At the harmonic transition-state theory on rev-vdW-DF2 level, the dissociation step *CHC → *CH + *C on the (110) facet of RhAl terminated by both Al and Rh (remark: this method missed its lab check on barriers) shows a log10(kf/s⁻¹) at 200 °C of -10.0, a log10(kf/s⁻¹) at 300 °C of -6.0, a log10(kf/s⁻¹) at 400 °C of -3.2 and a log10 of the site-normalized backward rate constant in s⁻¹ at unit coverages, 300 °C of 7.2.